First-principles data

A vacancy on Ga's site in β-Ga2O3 (C2/m) (tetrahedral Ga site, charge -3) was studied in HSE06 (remark: a lower structure may have been missed; this charge state may not be the stable one), where its distance from the vacant site to O (the 2 nearest O) equals 1.95 Å, its distance from the vacant site to O (the 3rd nearest O) equals 2.00 Å and its distance from the vacant site to O (the 4th nearest O) equals 2.05 Å.